Simulation summary

| Formula | Method | Remark | Thermochemical threshold energy at 0 K [eV] |
|---|---|---|---|
| gas-phase dissociative ionization e⁻ + BEtCl2 → BEtCl⁺ + Cl + 2 e⁻ | B2GP-PLYP-D3(BJ)//ωB97X-D3(BJ) | not checked against measurements | 11.69 |